Calculated properties

ordered Cd0.8Hg0.2S0.8Se0.2 (0 1 0) surface [Cm], 6.2 Å film / DFT-HSE06 / ionization potential (IP) 6.3 eV
germanium telluride (GeTe) [R-3m], two-dimensional (2D) nanosheet, 2 layers / rVV10 / calculated smallest valence-to-conduction band gap at the same k-point 0.260 eV
Pb4SnSe2Te3 (0 1 0) surface [Imm2], 12.6 Å film / HSE12s / calculated smallest valence-to-conduction band gap at the same k-point 1.331 eV
CaRhSi (1 0 0) surface [P4/nmm], 8.2 Å film / DFT-PBEsol / electron work function 3.5 eV
MnFe2Ga (0 1 0) surface [Immm], 10.0 Å film / DFT-r2SCAN / average nearest-neighbour interatomic distance 2.508 Å / distance between the top and bottom atomic planes of the slab 8.358 Å / smallest interatomic separation 2.424 Å
Ti3Ni4Si4 [C2/m], Mn incorporated on the Ti sublattice (6-fold site), 1 in 9 / DFT-HSE06 (remark: doubtful: it includes the strain energy of another functional's geometry) / substitution energy 1.6 eV
Au2Ag7Sn3 [Amm2], Al substituting for Sn (next to 6 Ag and 6 Sn), 1 in 9 / DFT-PBEsol / substitution energy -0.3 eV
TaMoN2 [P-3m1], (10-10) surface, 12.4 Å film / DFT-HSE06 / electron work function 4.2 eV
ordered W0.25Mo0.75S0.5Te1.5 [Cm], neutral Te monovacancy (site 5 of 6), 24-atom cell, from the pure elements / DFT-HSE06 (remark: doubtful: it includes the strain energy of another functional's geometry) / E_form 3.0 eV
Co2TeO3Cl2 [P2_1/m] / DFT-r2SCAN / net magnetic moment μ 0.8 μ_B/atom
scandium monogermanide (ScGe) [Pnma], (0 0 1) surface plane, 10.8 Å film / r2SCAN+SOC / electron work function 3.8 eV
TaNb2Mn3 [P4/mmm], neutral H interstitial defect, 24-atom cell, from the pure elements / DFT-HSE06 (remark: doubtful: it includes the strain energy of another functional's geometry) / E_form 0.0 eV